First-principles data

Within r²SCAN, ScMg$_2$Sn$_3$ (Cmmm) is found to have a theoretical density of 5.44 g cm⁻³. UTe4Cl6 (C2/m, no. 12) was studied in r2SCAN+rVV10, where its net magnetic moment μ equals 0.2 Bohr magnetons per atom. Fe$_2$Pd$_8$Bi (C2/m) was studied in r²SCAN, where its number of 3d electrons per iron atom in filled states equals 6.3, its occupied Fe 3d band center relative to the Fermi level equals -4.02 eV, its number of 4d electrons per palladium atom in filled states equals 9.4, its occupied Pd 4d band center relative to the Fermi level equals -2.91 eV, its number of 6s electrons per bismuth atom in filled states equals 1.7 and its occupied Bi 6s band center relative to the Fermi level equals -11.43 eV. Within r²SCAN, Mg5Ni9P7 (P-6) is found to have an absorption cross section per unit volume of a small sphere in water from 400 to 700 nm of 17 μm²/μm³ and an absorption cross section per unit volume of a small sphere in water from 700 to 1350 nm of 6.1 μm²/μm³. CuNi$_2$(PO$_4$)$_2$ (P-1) was studied in r2SCAN+U, where its mean Bader charge on copper atoms equals 1.29 e, its mean Bader charge on nickel atoms equals 1.42 e, its mean Bader charge on phosphorus atoms equals 3.87 e and its mean Bader charge on oxygen atoms equals -1.48 e. SrWO$_4$ (P4/nbm) was studied in r²SCAN, where its basal-plane hole effective mass equals 2.7 mₑ and its hole effective mass along [001] equals 14 mₑ. Zr$_4$C$_2$Sb (Cmcm) was studied in r²SCAN, where its DOS(E$_F$) equals 0.29 per eV per atom. Within r²SCAN, CoPTe (Pca2$_1$) is found to have a hole effective mass along the b axis of 0.29 mₑ, a m$_h$* (∥ a) of 0.39 mₑ and a hole effective mass along [001] of 0.78 mₑ.